With r2SCAN+U, we obtain for MnZn₄O₅ (space group P3m1, no. 156) an energy offset ΔE to the next same-spin valence band of 0.15 eV.
With r2SCAN, we obtain for SnTa₅B₂ (space group I4/mcm, no. 140) a 2p-projected electron count per B site in the occupied bands of 2.6 and a centroid of the occupied B 2p PDOS (EF = 0) of -3.50 eV.
With r2SCAN+rVV10, we obtain for LuAcSe2 (space group R-3m) a density of states at the Fermi energy including spin-orbit interaction of 0.33 per eV per atom.
Calculations on Ra2NiWO6 (space group Fm-3m) with r2SCAN+U yield an energy offset ΔE to the next same-spin valence band of 0.00 eV.
With r2SCAN shifted to the HSE06 gap, we obtain for MgZn2S3 (space group Cmc21) a static index of refraction (electronic only) of 2.17, a high-frequency dielectric constant of 4.71, an index of refraction n for 589 nm light of 2.24, a birefringence Δn at long wavelengths of 0.016, a birefringence at 589 nm of 0.019 and an Abbe number Vd of 22.
With r2SCAN, we obtain for SrMg6Ag2 (space group P4/mmm) a maximum ρλ over the transport axes of 18.0 ×10⁻¹⁶ Ω m².
Calculations on C₁₀H₁₂MoO₂S₄ (space group P1̄, no. 2) with r2SCAN+rVV10 yield a H–C nearest-neighbor distance of 1.09 Å, a C–O nearest-neighbor distance of 1.15 Å, a nearest-neighbour spacing d(C–C) of 1.37 Å, a C–S nearest-neighbor distance of 1.71 Å and a Mo–C nearest-neighbor distance of 1.99 Å.
With r2SCAN+rVV10, we obtain for Rb2AgNbSe4 (space group Fddd) an E_hull of 0.0 meV/atom, a cohesive energy (E_coh) of 3.88 eV per atom and a mass per unit volume of 4.52 g/cm3.
Calculations on C17H14ClNO2 (space group P-1) with r2SCAN+rVV10 yield an E_hull of 291 meV/atom, a cohesive energy (E_coh) of 5.08 eV per atom and a mass per unit volume of 1.47 g/cm3.
With r2SCAN, we obtain for Al₂InSc₅ (space group I4/mcm, no. 140) a 3p-projected electron count per Al site in the occupied bands of 2.7 and a centroid of the occupied Al 3p PDOS (EF = 0) of -1.85 eV.
With r2SCAN+U, we obtain for usovite-type V₂CoCaBa₂F₁₄ a Ca quadrupolar coupling magnitude of 3.18 MHz, a highest pure quadrupole resonance frequency of calcium of 0.630 MHz, a main component Vzz of the EFG tensor at Co of 8.42 ×10²¹ V/m², an EFG asymmetry parameter η at the Co site of 0.56, a Co quadrupolar coupling magnitude of 85.5 MHz and a highest pure quadrupole resonance frequency of cobalt of 17.7 MHz.
Calculations on ZnPtRuHf (space group F4̄3m, no. 216) with HSE06 yield a theoretical E_gap of 0.00 eV.